Simulation summary

## amorphous InGaZnO₄ with a low mass density of 5.53 g cm⁻³, O atom (bonded to 2 In and 2 Ga; 2.89 Å from the defect) at an O vacancy (charge +2; the missing O was bonded to 3 In and 1 Ga; nearest metals In at 1.7 Å, Ga at 2.5 Å, In at 2.5 Å, In at 2.6 Å and Zn at 3.0 Å)
HSE06 on r²SCAN geometries results
remark: such values missed their lab check; a learned potential made the glass; includes a lasting rearrangement of the glass
¹⁷O quadrupole coupling C_Q (eQV_zz/h): 3.47 MHz